DFT results

| crystal | symmetry | case | functional | result |
|---|---|---|---|---|
| Ti3Nb3Al10 | Cmmm | tantalum-for-niobium substitution (next to 12 Al), 1-in-6 replacement | r2SCAN+SOC | density of states within about 0.4 eV of the Fermi energy 0.485 states/eV per atom |
| LiIrF6 | R-3 | - | LDA | density of states within about 0.4 eV of the Fermi energy 0.554 states/eV per atom; spin polarisation in the vicinity of the Fermi level -75.38 %; largest single-site spin moment (m_max) 1.128 Bohr magnetons |
| Mg2ScNi9 | R-3m | lithium-for-magnesium substitution, 1-in-6 replacement | r²SCAN | density of states within about 0.4 eV of the Fermi energy 0.870 states/eV per atom; spin polarisation in the vicinity of the Fermi level -43.07 %; cell spin magnetic moment 9.918 Bohr magnetons; largest single-site spin moment (m_max) 0.468 Bohr magnetons |
| Sc2Te | I4/mmm | - | r²SCAN | density of states within about 0.4 eV of the Fermi energy 0.854 states/eV per atom |